Computed values

| Compound | Space group | Case | Functional | Magnetic moment [μB per atom] | experimental value |
|---|---|---|---|---|---|
| Fe2BiCl | - | sheet | PBE | 1.3 | - |
| thulium nickel borocarbide (TmNi2B2C) | I4/mmm | +4.5% shear, axes [001] and [100] | PBE | 0.2 | - |
| antiperovskite Mn3GaC | Pm-3m | spins ferromagnetic | PBE | 0.8 | Mn3GaC (cubic perovskite, Pm-3m): saturation moment per atom 0.852 μB (ferromagnetic cubic phase) |
| MnVO4 | Imma | - | PBE+U | 0.0 | - |
| Gd2Pd2Ge | Fdd2 | - | PBE+U | 3.0 | - |
| SrCo2O3 | Cmmm | spins ferromagnetic | PW91+U | 0.9 | - |
| CrMoCN | R3m | - | PBE | 0.3 | - |
| gupeiite (triiron silicide) | - | - | PBE | 1.3 | saturation moment per atom 1.15 μB (D0_3, polycrystal, 300 K, MPMS magnetometry) |
| Cu2Zn3O5 | Imm2 | - | PBE | 0.2 | - |
| SnReO5 | Amm2 | - | LDA | 0.0 | - |
| FeMn2CSi | P4/mmm | - | TPSS | 0.5 | - |
| MnBi2F12 | I-42d | - | PBE+U | 0.3 | - |
| CeCu2Ge2 | I4/mmm | under biaxial strain of +2.25% in the (001) plane, other dimensions fixed | PBE | 0.1 | - |
| VFeO3 | R3 | - | revPBE | 0.0 | VFeO3 (phase not stated): saturation moment per atom 0.03 μB (4.2 K, at 11 kG, weak net moment, vibrating coil magnetometer) |
| NaCrV2O6 | Cmm2 | - | r2SCAN | 0.5 | - |
| Fe2RhCo | Cmcm | (001) biaxial strain, ε = -1.5% | PBE | 2.1 | - |